First-principles data

bare TiN (100) substrate, Cl atom (bonded to Ti, and to Ti of the surface; one of 4 alike) of intact adsorbed TiCl4, surface coverage 0.86 nm⁻² by r2SCAN+rVV10 → bonded Cl–Ti distance 2.38 Å, Cl(adsorbate)-Ti(surface) bond distance 2.50 Å, vertical position with respect to the top non-H surface atom prior to adsorption 2.5 Å